Simulation summary

When orthorhombic Sr$_2$CaMgCl$_8$ (space group #65) (-1% (100) biaxial strain) is calculated with mBJ, the computed smallest direct gap is 6.550 eV.

When monoclinic GaB$_5$N$_3$P$_3$ (space group #8) is calculated with DFT (r2SCAN), the formation energy is -0.24 eV per atom.

When Na2TlNbO4 (space group I-42m) (+2% biaxial strain in the (110) plane) is calculated with optB86b-vdW, the mean electron effective mass is 0.68 electron masses.

We ran WC on tetragonal AgCu$_2$Cl$_4$ (space group #111) (remark: doubtful: the average over energy may be far from the value at the Fermi level itself, and can even change the other way) and found that its density of states within about 0.2 eV of the Fermi level is 1.101 states/eV per atom.